Simulation summary

| formula | space group | method | saturation magnetic polarisation Js [T] | spin polarization P at the Fermi energy [%] |
|---|---|---|---|---|
| MnCoPtAl | #216 | r2SCAN | 1.10 | 74 |